| compound | space group | system | theory | remark | result |
|---|---|---|---|---|---|
| ScCuTe2 | P3m1 | +1% uniaxial deformation along [11-20] | GGA-PBE | - | minimum optical phonon frequency ω_min at the Γ point (imaginary modes negative) 65.43 cm⁻¹ |
| alpha-tungsten disilicide | - | +2.4% axial strain along [110] at fixed cross-section | GGA-PBEsol | - | minimum optical phonon frequency ω_min at the Γ point (imaginary modes negative) 228.2 cm⁻¹ |
| CdZnO2 | R3m | +3% axial strain along [0001] at fixed cross-section | PET-OMat-S (machine-learned potential) | - | minimum optical phonon frequency ω_min at the Γ point (imaginary modes negative) 70.46 cm⁻¹ |
| SiGe | P-3m1 | - | DFT-LDA | - | minimum optical phonon frequency ω_min at the Γ point (imaginary modes negative) 72.86 cm⁻¹ |
| WMo3 | Pmma | - | PET-MAD-S 1.6 (machine-learned potential) | - | minimum optical phonon frequency ω_min at the Γ point (imaginary modes negative) 93.49 cm⁻¹ |
| Hg2STe | R3m | - | PET-OMat-S (machine-learned potential) | - | minimum optical phonon frequency ω_min at the Γ point (imaginary modes negative) 17.90 cm⁻¹ |
| Sc3Al2N5 | Immm | - | GGA-PBEsol | - | minimum optical phonon frequency ω_min at the Γ point (imaginary modes negative) 132.7 cm⁻¹ |
| InGa3B2Sb6 | P3m1 | - | PET-OMAD-S (machine-learned potential) | - | minimum optical phonon frequency ω_min at the Γ point (imaginary modes negative) 24.93 cm⁻¹ |
| rhenium | P6_3/mmc | - | EAM (force field) | - | minimum optical phonon frequency ω_min at the Γ point (imaginary modes negative) 87.92 cm⁻¹ |
| K2Be2AsBi | P-6m2 | - | GGA-PBE | doubtful | minimum optical phonon frequency ω_min at the Γ point (imaginary modes negative) 45.94 cm⁻¹ |
| CSiO4 | P-6m2 | - | MACE-MPA-0 (machine-learned potential) | - | minimum optical phonon frequency ω_min at the Γ point (imaginary modes negative) -292.2 cm⁻¹ |
| Zn5S4Se | Cm | - | MACE-MPA-0 (machine-learned potential) | - | minimum optical phonon frequency ω_min at the Γ point (imaginary modes negative) 68.06 cm⁻¹ |
| CaZnSeTe | R3m | - | PET-MAD-S 1.6 (machine-learned potential) | - | minimum optical phonon frequency ω_min at the Γ point (imaginary modes negative) 43.24 cm⁻¹ |
| LiH2OCl | Cmcm | (100) in-plane biaxial strain of +0.75% | PET-OMat-S (machine-learned potential) | - | minimum optical phonon frequency ω_min at the Γ point (imaginary modes negative) 56.43 cm⁻¹ |
| lead monoxide | - | ultrathin sheet, +1.5% in-plane biaxial strain | GGA-PBEsol | - | minimum optical phonon frequency ω_min at the Γ point (imaginary modes negative) 78.50 cm⁻¹ |
| LiLuO2 | R-3m | - | GGA-PBEsol | - | minimum optical phonon frequency ω_min at the Γ point (imaginary modes negative) 115.1 cm⁻¹; ε_∞ (isotropic average) 4.047; directionally averaged long-wavelength refractive index 2.012; refractive index difference n_e − n_o -0.233 |
| MnRu2NiAl4 | Cmmm | - | SevenNet-l3i5 (machine-learned potential) | - | minimum optical phonon frequency ω_min at the Γ point (imaginary modes negative) 92.05 cm⁻¹ |
| FeCo2Pt | P2/m | - | SevenNet-l3i5 (machine-learned potential) | - | minimum optical phonon frequency ω_min at the Γ point (imaginary modes negative) -31.15 cm⁻¹ |
| HgCd4S5 | R3m | - | PET-OMat-S (machine-learned potential) | - | minimum optical phonon frequency ω_min at the Γ point (imaginary modes negative) 24.11 cm⁻¹ |
| GeBi2Te4 | I-4m2 | - | DFT-LDA | - | minimum optical phonon frequency ω_min at the Γ point (imaginary modes negative) -85.44 cm⁻¹ |
| Li5Cl4Br | I4/mmm | at 4 gigapascals | PET-OMAD-S (machine-learned potential) | - | minimum optical phonon frequency ω_min at the Γ point (imaginary modes negative) 65.89 cm⁻¹ |
| TaRuCN | P3m1 | - | PET-OMat-S (machine-learned potential) | - | minimum optical phonon frequency ω_min at the Γ point (imaginary modes negative) 35.45 cm⁻¹ |
| sodium bismuth sulfide | R-3m | -1.5% equibiaxial strain in (0001), other strain components zero | GGA-PBE | - | minimum optical phonon frequency ω_min at the Γ point (imaginary modes negative) 89.99 cm⁻¹ |
| 2H-copper gallium oxide | P6_3/mmc | - | DFT-LDA | - | minimum optical phonon frequency ω_min at the Γ point (imaginary modes negative) 52.81 cm⁻¹ |
| Co2PtNi | Cmmm | - | EAM (force field) | - | minimum optical phonon frequency ω_min at the Γ point (imaginary modes negative) 98.76 cm⁻¹ |
| B2 AuZn | Pm-3m | (001) in-plane biaxial strain of -3.6% | r²SCAN | - | minimum optical phonon frequency ω_min at the Γ point (imaginary modes negative) 127.0 cm⁻¹ |
| KCdCO3F | P-6m2 | - | r²SCAN | - | minimum optical phonon frequency ω_min at the Γ point (imaginary modes negative) -216.5 cm⁻¹; ε_∞ (isotropic average) 2.627; directionally averaged long-wavelength refractive index 1.621 |
| C15 TaV2 | - | (001) in-plane biaxial strain of +2.4% | GGA-PBE | - | minimum optical phonon frequency ω_min at the Γ point (imaginary modes negative) 141.5 cm⁻¹ |
| La2CrO4 | I4/mmm | - | PET-OMat-S (machine-learned potential) | - | minimum optical phonon frequency ω_min at the Γ point (imaginary modes negative) -72.17 cm⁻¹ |
| NaLiBi2O6 | Cmmm | - | MACE-MPA-0 (machine-learned potential) | - | minimum optical phonon frequency ω_min at the Γ point (imaginary modes negative) -198.1 cm⁻¹ |
| LiRh | P-6m2 | - | PBE+rVV10L | - | minimum optical phonon frequency ω_min at the Γ point (imaginary modes negative) 179.5 cm⁻¹ |
| ZrSiN2O | Cc | - | SevenNet-l3i5 (machine-learned potential) | - | minimum optical phonon frequency ω_min at the Γ point (imaginary modes negative) 120.0 cm⁻¹ |